Q: What does PBE+D3(BJ) give for antifluorite K2O (110) (t_film = 4.5 Å)?
A: The E_vac − E_VBM is 2.29 eV.

Q: What does PBE+D3(BJ) give for a sheet of Sb2Te3 in Pnma (2 layers)?
A: The E_vac − E_VBM is 4.59 eV.

Q: What does DFT-PBEsol give for Bi1 Cu1 S2 (010) in Pnma (t_film = 5.8 Å)?
A: The E_vac − E_VBM is 5.06 eV.

Q: What does DFT-PBEsol give for the (10-10) surface of wurtzite GaN in P63mc (11.0 Å film)?
A: The E_vac − E_VBM is 5.73 eV.
In the lab, GaN (P63mc) shows an ionisation energy of 7.5 eV (p-type; sum of electron affinity and band gap).

Task: estimate the DFT-PBE result for the (010) surface of Ga4PAs3 in Cm (6.0 Å film).
Answer: E_vac − E_VBM 5.10 eV

Q: What does rVV10 give for Pb1 Se5 Sn4 (110) in I4/mmm (t_film = 9.0 Å)?
A: The E_vac − E_VBM is 4.17 eV.

Task: estimate the DFT-PBE result for a sheet of In2GaSe3 (remark: doubtful).
Answer: E_vac − E_VBM 5.84 eV

Task: estimate the r2SCAN+rVV10 result for a sheet of Hf2TiSe6 in C2/m (2 layers).
Answer: E_vac − E_VBM 5.69 eV